Computed values

| Compound | System | Method | Remark | Isotropic hyperfine parameter a(⁶⁹Ga) [MHz] | Axial hyperfine coupling constant b of ⁶⁹Ga (with A∥ = a + 2b) [MHz] |
|---|---|---|---|---|---|
| gallium nitride | complex of a Ca atom occupying a Ga lattice site and an interstitial F atom, charge -1, spin 1/2, about C1 symmetry, nucleus: Ga with 4 N at 1.93 to 1.97 Å, 1.97 Å from the atom with the most spin | HSE | the isotropic part lacks core polarization | -77.8 | -2.04 |